Calculated properties

compound & space group & system & functional & remark & result \\
\hline
Sr$_4$Zn$_8$SnGeSi$_6$ & I$\bar{4}$2m & at 7.5 GPa & PBEsol & - & DOS near E$_F$ (about ±0.4 eV) 0.167 states/eV per atom \\
cubic ScPb$_2$TaO$_6$ & Fm$\bar{3}$m & - & WC & - & calculated min. direct gap 2.513 eV \\
Na2WBr6 & Fm-3m & - & SCAN & - & calculated electronic band gap 0.0 eV \\
SrBi$_2$Se$_6$ & P$\bar{3}$1m & - & rSCAN & - & DOS near E$_F$ (about ±0.2 eV) 0.474 states/eV per atom \\
SrLi2Cu & Cmcm & - & PBEsol & doubtful & DOS near E$_F$ (about ±0.2 eV) 0.461 states/eV per atom \\
C$_8$H$_{18}$N$_2$Te$_4$ & C2/m & - & r2SCAN+rVV10 & - & electron effective mass m* 1.21 m0 \\
Mg$_2$Ti$_4$CN & P$\bar{3}$m1 & - & PBEsol & - & DOS near E$_F$ (about ±0.2 eV) 0.714 states/eV per atom \\
Au3PSe4 & I-42m & - & PET-OMAD-S (machine-learned potential) & - & heat of formation 0.1 eV atom⁻¹ \\